Computed values

- [Sr(NH2OH)(H2O)7]²⁺(aq), dodecahedral, singlet, ligand bound by 1 amine N, protonated at O on N; ligand, in any protonation state: hydroxylamine: B3LYP-D4/C-PCM with 12 explicit outer waters average bond distance between Sr and the amine N of the ligand 2.790 Å, average Sr–OH₂ bond length 2.658 Å, no. of H-bonds donated to outer H₂O 14, H-bond count with outer waters (solute as acceptor) 6